Computed values

Pd25Ge9 (P-3) by DFT (r2SCAN) (remark: without LO-TO splitting) -> highest zone-center phonon frequency 246 cm⁻¹
WVCa2O6 (P21/c) by r2SCAN+U (remark: without LO-TO splitting) -> highest zone-center phonon frequency 741 cm⁻¹
Ti2Ni-type PdMg2 by DFT (r2SCAN) (remark: without LO-TO splitting) -> highest zone-center phonon frequency 305 cm⁻¹
MgCsH3 (R-3m) by DFT (r2SCAN) (remark: without LO-TO splitting) -> highest zone-center phonon frequency 1219 cm⁻¹